DFT results

## SiO<sub>2</sub>(101) (α-cristobalite) with a surface hydroxyl density of 4.9 nm⁻² in the form of single silanols, etch step (*CH2)2(*O)SiF + H(g) → (*CH2)(*O)SiF• + *CH3 (H• breaking the Si-C back bond, from the C side; CH2 in place of two of the site's O neighbours), 1.63 nm² surface cell
ωB97M-V//r2SCAN+rVV10 results
remark: r2SCAN+rVV10 missed its lab check on barriers; semilocal DFT tends to lower or remove radicals' barriers
activation barrier (from the adsorbed state): 1.40 eV
transition-state energy (relative to the separated reactants): 1.44 eV
overall barrier (largest rise from any state to a later one): 1.44 eV

## complex formed between AlH(CH<sub>3</sub>)<sub>2</sub> and NH<sub>2</sub> prior to the gas-phase abstraction yielding Al(CH<sub>3</sub>)<sub>2</sub> and NH<sub>3</sub>, spin multiplicity 2
ωB97X-D3(BJ) results
entropy at 298 K and 1 bar relative to the separated reactants: -152.0 J/(mol K)
Al-N distance (additional bond between the two reactants): 1.87 Å
Al-N Mayer bond order (additional bond between the two reactants): 0.89
total Hirshfeld charge on the first reactant's atoms: 0.00 e
net spin population on the first reactant's atoms: 0.50